Simulation summary

compound & space group & functional & result & experiment \\
\hline
GdAg2In & Fm-3m & r2SCAN & density 9.47 g/cm³; energy above competing phases -16 meV/atom; cohesive energy 3.41 eV/atom; states at Fermi level 0.33 per eV per atom & - \\
AlCTi$_2$ MAX phase & P6$_3$/mmc, hexagonal & r2SCAN & density 4.03 g/cm³; energy above competing phases -13 meV/atom; cohesive energy 5.94 eV/atom; states at Fermi level 0.31 per eV per atom & density = 4.1 g/cm³ (211 MAX phase) \\
BiCsZn & P4/nmm, tetragonal & r²SCAN+rVV10 & density 6.51 g/cm³; energy above competing phases 30 meV/atom; cohesive energy 2.02 eV/atom; states at Fermi level 0.15 per eV per atom & - \\
MgZrN2 & I41/amd & r²SCAN+rVV10 & density 5.24 g/cm³; energy above competing phases -113 meV/atom; cohesive energy 6.02 eV/atom & - \\
Nb2VB6 & P6/mmm & r2SCAN & density 6.36 g/cm³; energy above competing phases 14 meV/atom; cohesive energy 6.83 eV/atom; states at Fermi level 0.35 per eV per atom & - \\
CuLaNi$_4$ & P$\bar{6}$m2, hexagonal & r2SCAN & density 8.51 g/cm³; energy above competing phases 2 meV/atom; cohesive energy 4.63 eV/atom; states at Fermi level 0.74 per eV per atom & - \\
hexagonal Fe$_3$Ge & - & r2SCAN & density 8.15 g/cm³; energy above competing phases 37 meV/atom; cohesive energy 4.51 eV/atom; states at Fermi level 0.54 per eV per atom & - \\
La4N3F & Cmmm & r2SCAN & density 7.00 g/cm³; energy above competing phases 23 meV/atom; cohesive energy 5.81 eV/atom; states at Fermi level 0.34 per eV per atom & - \\
SnYZn & P6$_3$/mmc, hexagonal & r²SCAN+rVV10 & density 6.62 g/cm³; energy above competing phases -60 meV/atom; cohesive energy 3.87 eV/atom; states at Fermi level 0.16 per eV per atom & - \\
As$_2$In$_2$Rb & P6$_3$/mmc, hexagonal & r²SCAN+rVV10 & density 5.01 g/cm³; energy above competing phases 69 meV/atom; cohesive energy 2.86 eV/atom; states at Fermi level 0.20 per eV per atom & - \\
α-PbO2-type GeO$_2$ & - & r2SCAN & density 6.31 g/cm³; energy above competing phases 36 meV/atom; cohesive energy 4.93 eV/atom & GeO2 (amorphous, vitreous): density = 3.637 g/cm³ (298 K); GeO2 (rutile, P42/mnm): cohesive energy = 340.9 kcal/mol, or 4.928 eV per atom \\
FeGa & R$\bar{3}$m, rhombohedral & r2SCAN & density 7.85 g/cm³; energy above competing phases 12 meV/atom; cohesive energy 3.86 eV/atom; states at Fermi level 0.48 per eV per atom & - \\
Ag$_2$GaInS$_4$ & I$\bar{4}$2m, tetragonal & r2SCAN & density 4.78 g/cm³; energy above competing phases 19 meV/atom; cohesive energy 3.42 eV/atom & - \\
SnZr$_3$ & Pm$\bar{3}$m, cubic & r2SCAN & density 7.30 g/cm³; energy above competing phases 30 meV/atom; cohesive energy 5.46 eV/atom; states at Fermi level 0.98 per eV per atom & - \\
ZnNiGeO4 & P4122 & r²SCAN+U & density 6.06 g/cm³; energy above competing phases -27 meV/atom & - \\
As$_2$Ni$_5$Sn & Cmcm, orthorhombic & r2SCAN & density 8.97 g/cm³; energy above competing phases 102 meV/atom; cohesive energy 4.19 eV/atom; states at Fermi level 0.62 per eV per atom & - \\
Ca2Ru3CuGe4 & P-4m2 & r2SCAN & density 6.85 g/cm³; energy above competing phases 40 meV/atom; cohesive energy 4.73 eV/atom; states at Fermi level 0.56 per eV per atom & - \\
Ba$_3$O$_9$Ru$_2$ & R$\bar{3}$c, rhombohedral & r2SCAN & density 6.26 g/cm³; energy above competing phases -19 meV/atom; cohesive energy 5.18 eV/atom; states at Fermi level 0.48 per eV per atom & - \\
F$_2$Li$_3$ & R$\bar{3}$m, rhombohedral & r²SCAN+rVV10 & density 1.93 g/cm³; energy above competing phases 78 meV/atom; cohesive energy 3.81 eV/atom; states at Fermi level 0.07 per eV per atom & - \\
Ga$_2$GeSe & I$\bar{4}$2d, tetragonal & r²SCAN+rVV10 & density 5.15 g/cm³; energy above competing phases -2 meV/atom; cohesive energy 3.54 eV/atom & - \\
tavorite HLiMnO$_5$P & - & r2SCAN & density 3.34 g/cm³; energy above competing phases -2 meV/atom; cohesive energy 4.92 eV/atom & - \\
Sc5OsZn4 & R-3m & r2SCAN & density 6.25 g/cm³; energy above competing phases 2 meV/atom; cohesive energy 3.87 eV/atom; states at Fermi level 0.56 per eV per atom & - \\
Hf$_4$N$_6$U & Cmcm, orthorhombic & r2SCAN & density 12.58 g/cm³; energy above competing phases 13 meV/atom; cohesive energy 7.30 eV/atom; states at Fermi level 0.25 per eV per atom & - \\
ZnSc2Se4 & Fd-3m & r2SCAN & density 4.70 g/cm³; energy above competing phases 14 meV/atom; cohesive energy 4.44 eV/atom & - \\
Cs$_6$GaSb$_3$ & P2$_1$/m, monoclinic & r2SCAN & density 4.53 g/cm³; energy above competing phases -53 meV/atom; cohesive energy 2.06 eV/atom & - \\
Ba$_3$Co$_2$O$_9$ & R$\bar{3}$c, rhombohedral & r2SCAN & density 5.94 g/cm³; energy above competing phases 111 meV/atom; cohesive energy 4.74 eV/atom & - \\
Al$_2$La$_3$ & Imm2, orthorhombic & r2SCAN & density 5.34 g/cm³; energy above competing phases 7 meV/atom; cohesive energy 4.17 eV/atom; states at Fermi level 0.56 per eV per atom & - \\
huntite-type B$_4$Ga$_3$O$_{12}$Y & R32, rhombohedral & r²SCAN+rVV10 & density 4.64 g/cm³; energy above competing phases 10 meV/atom; cohesive energy 6.25 eV/atom & - \\
CdHgO$_2$ & C2/m, monoclinic & r²SCAN+rVV10 & density 9.49 g/cm³; energy above competing phases -14 meV/atom; cohesive energy 2.81 eV/atom & - \\
B$_2$GeTa$_5$ & I4/mcm, tetragonal & r2SCAN & density 14.64 g/cm³; energy above competing phases -45 meV/atom; cohesive energy 7.66 eV/atom; states at Fermi level 0.30 per eV per atom & - \\
Dy$_2$Ga$_9$Ru$_3$ & Cmcm, orthorhombic & r2SCAN & density 9.02 g/cm³; energy above competing phases -7 meV/atom; states at Fermi level 0.43 per eV per atom & - \\
NbSnTi$_2$ & Cmcm, orthorhombic & r2SCAN & density 7.09 g/cm³; energy above competing phases -52 meV/atom; cohesive energy 5.10 eV/atom; states at Fermi level 0.88 per eV per atom & - \\